DFT results

Q: What does HSE06 give for the boron–manganese complex (B_Si–Mn_i) in diamond cubic Si in Fd-3m, no. 227 (charge +1, spin 5/2, about C3v symmetry, nucleus: Si with 4 Si at 2.35 to 2.36 Å, 4.84 Å from the atom with the most spin, mean of 3 alike) (remark: the isotropic part lacks core polarization)?
A: The weakest principal silicon-29 hyperfine coupling is -2.50 MHz, the middle principal silicon-29 HFC value by magnitude is -2.54 MHz and the ²⁹Si principal hyperfine coupling constant of largest magnitude is -4.60 MHz.